amorphous Ga-Zn-O with Ga:Zn = 1:2, O atom (of those within 4 Å) whose 1s level changes most at an O vacancy (charge +2) | r2SCAN with a full core hole (remark: such values missed their lab check; a learned potential made the glass; most sites include a lasting rearrangement of the glass) | defect-induced shift of the O K-edge XANES centroid for the same atom (mean of the 6 sites with 1 Ga + 2 Zn coordination) -0.07 eV | defect-induced shift of the O K-edge XANES centroid for the same atom (mean of the 10 sites with 1 Ga + 3 Zn coordination) -0.14 eV